According to PBEsol, the (110) surface of Cs3BrI2 (P4/mmm) (9.4 Å film) has a conduction band minimum below the vacuum level of 1.49 eV.

At the rev-vdW-DF2 level, a sheet of Pt2SSe3 (P2/m, monoclinic) (1-layer) shows a conduction band minimum below the vacuum level of 4.57 eV.

According to r2SCAN, a sheet of AlGaPBr has a conduction band minimum below the vacuum level of 4.91 eV.

According to HSE06@PBE, a (010) film of InAlN2 (roughly 12 angstroms thick, using the ordered phase's crystallographic axes, outermost indium atoms replaced by yttrium) has a conduction band minimum below the vacuum level of 1.92 eV.